Computed values

Within HSE06, AcZn2VN4 [I-42m, no. 121] (+1% [001] uniaxial strain) is found to have a theoretical min. direct gap of 2.772 eV.

Ba2AuP [R-3m, no. 166] was studied in PBEsol (remark: without LO-TO splitting), where its top zone-centre optical mode equals 193 cm⁻¹.

Within PET-MAD-S 1.6 (machine-learned potential), Mg2Zn3STe4 [R3m] is found to have a Hill-averaged shear modulus GH of 18.59 GPa, an E_VRH of 48.87 GPa, a C11 of 71.76 GPa, a C12 of 29.46 GPa, a C13 of 26.30 GPa and a C33 of 88.03 GPa.

SnSi5 [P3m1, no. 156] was studied in r2SCAN (remark: doubtful: it includes the strain energy of another functional's geometry), where its formation energy equals 0.12 eV atom⁻¹.

Within TM, RhCu2In [P4/mmm, no. 123] (-1.2% [001] uniaxial strain) is found to have a volume per atom of 13.9 A^3/atom.

Within B3PW91, ordered In0.6Al0.4As [I-4m2, no. 119] is found to have a theoretical min. direct gap of 1.402 eV.

Ta3Mo3Sb2 [R32, no. 155] was studied in PET-OMat-S (machine-learned potential), where its formation energy equals -0.04 eV atom⁻¹.

Within WC, Y2Co3Ge [R-3m, no. 166] is found to have a mean density of states in a window of roughly ±0.4 eV centred on EF of 1.123 states/eV per atom.

MgIr3 [Imm2, no. 44] (biaxially strained by -0.75% in the (001) plane) was studied in PBEsol, where its mean density of states in a window of roughly ±0.2 eV centred on EF equals 0.462 states/eV per atom, its Fermi velocity averaged over the Fermi surface equals 5.596 10⁵ m/s, its strain energy equals 2.592 meV/atom and its average in-plane stress (σxx + σyy)/2 (tensile > 0) equals -4.019 GPa.

TiW2CN2 [Amm2, no. 38] was studied in BLYP, where its theoretical band gap equals 0.00 eV.

Sc4Zr2Cr2ON [I4/mmm, no. 139] was studied in PBEsol+SOC, where its magnetic moment per atom equals 0.55 μ_B/atom.

Within r2SCAN+D3(BJ), ordered HgBr0.5I0.5 [P42cm, no. 101] (in the unit cell of Au2BrI) is found to have a min. optical phonon freq. at Γ (imag. as negative) of -77.08 cm⁻¹.

NaCl-type InTe (+1.5% shear, axes [001] and [110]) was studied in WC, where its mean density of states in a window of roughly ±0.2 eV centred on EF equals 0.487 states/eV per atom and its Fermi velocity averaged over the Fermi surface equals 9.621 10⁵ m/s.

Within r2SCAN, Cs2TlVSe4 [I-42m, no. 121] (remark: doubtful) is found to have a direction-averaged hole mass mh (harmonic mean) of 1.322 m₀.

In2TiCl6 [C2/m, no. 12] was studied in r2SCAN (remark: doubtful: it includes the strain energy of another functional's geometry), where its formation energy equals -1.45 eV atom⁻¹.

Within MVS, Rb3RhH6 [Fm-3m, no. 225] (-1.6% [110] uniaxial strain) is found to have a theoretical band gap of 3.36 eV.